compound; space group; system; theory; remark; result
BaCaCd2Bi4; #74; -; MGGAC; doubtful; mean density of states in a window of roughly ±0.4 eV centred on E_F 0.262 states/eV per atom
Mg3Ni2PdGa3; P-6; +2% uniaxial strain along [11-20]; DFT (r2SCAN); -; "mean density of states in a window of roughly ±0.2 eV centred on E_F 0.437 states/eV per atom; uniaxial stress σ (positive in tension) 2.528 GPa"
Mo5Cr; C2/m; -1% uniaxial strain along [010]; MACE-MPA-0 (machine-learned potential); -; mean atomic volume 15.0 A^3/atom
Cs2AgBiCl6 double perovskite; #225; -1.5% biaxial strain in the (001) plane; GLLB-SC; -; electron effective mass 0.37 m_e